DFT results

DFT (PBEsol) gives HfNiGa(10-10) surface (P-62m) (slab thickness = 17.6 Å) a surface energy per unit area of 2.4 J/m2.

HSE06 hybrid DFT predicts that HfTiCu3(100) surface (P4/nmm) (slab thickness = 9.5 Å) has a calculated band gap of 0.0 eV.

r2SCAN+SOC predicts that Hf2IrSi2(100) surface (P4/mbm) (slab thickness = 9.3 Å) has an E_vac − E_F of 4.0 eV.

DFT (PBEsol) gives Al substituting for Si (5-fold site) in TbIrSi3 (I4mm) (1 in 15) a lattice parameter a of 4.157 Å, a lattice constant c of 9.780 Å, an average nearest-neighbor distance at the 5-coordinate dopant site of 2.566 Å and an atomic volume change ΔΩ/Ω_0 of 0.754 %.

r2SCAN meta-GGA gives Fe3Co7Pd2 (Pmmm) a DOS near E_F (about ±0.4 eV) of 0.725 states/eV per atom, an electron spin polarization in an energy window around E_F of -63.87 % and a max. atomic spin moment m_s of 3.068 Bohr magnetons.

MACE-MPA-0+D3(BJ) (machine-learned potential) gives HfSn3S4Se4 (Cm) a bulk modulus of 36 GPa.

r2SCAN meta-GGA predicts that neutral nickel on the silicon site in ZrNi5Si (P4/mmm) (28 atoms per supercell) has an average outward relaxation of the first-neighbor shell around the defect of 0.029 Å and a displacement d_max of the most displaced host atom of 0.030 Å.

When undoped Ca2SnO4 (Pbam) is measured, the band gap is 5.05 eV. DD-r2SCANH predicts that carbon substituting for oxygen (5-fold site) in calcium orthostannate (Ca2SnO4) (Pbam) (1-in-32 replacement) has a calculated maximum gap around the Fermi energy of 3.940 eV, a calculated HOMO-LUMO gap of 3.940 eV, a net μ_spin per cell of 2 Bohr magnetons and a max. atomic spin moment m_s of 1.252 Bohr magnetons.

DFT (PBEsol) predicts that NiSn2 (Fm-3m) has a DOS near E_F (about ±0.4 eV) of 0.443 states/eV per atom.

DFT (PBEsol) predicts that tantalum substituting for niobium in Nb3Cr3C (Fd-3m) (1-in-12 replacement) (remark: doubtful: the average over energy may be far from the value at the Fermi level itself, and can even change the other way) has a DOS near E_F (about ±0.4 eV) of 0.786 states/eV per atom.

BEEF-vdW predicts that Ta6WMo5(001) surface (Immm) (slab thickness = 20.3 Å) has an E_vac − E_F of 4.8 eV.

DFT (PBEsol) gives Mn3Co5Ni2(110) surface (P4/mmm) (slab thickness = 6.9 Å) (remark: not the ground state) a net magnetic moment μ of 2.0 Bohr magnetons per atom.

BLYP gives TaPt2Ni(100) surface (Pmmn) (slab thickness = 11.0 Å) a calculated band gap of 0.0 eV.

r2SCAN+D3(BJ)+SOC predicts that tellurium substituting for antimony in ordered ScAs0.5Sb0.5 (P6_3/mmc) (1-in-8 replacement) (remark: doubtful: it includes the strain energy of another functional's geometry) has a substitutional energy of -1.0 eV.

optB88-vdW gives CaMg3(0001) surface (P6_3/mmc) (slab thickness = 10.6 Å) an E_vac − E_F of 3.7 eV.

PBEsol+SOC gives tantalum substituting for zinc in zinc telluride (ZnTe) (P6_422) (1-in-12 replacement) (remark: doubtful: the moment doesn't fit the electron count, so bands are partly filled on this k-mesh) a net μ_spin per cell of 2.552 Bohr magnetons, a max. atomic spin moment m_s of 1.344 Bohr magnetons and a max. abs. orbital moment on a single atom of 0.170 Bohr magnetons.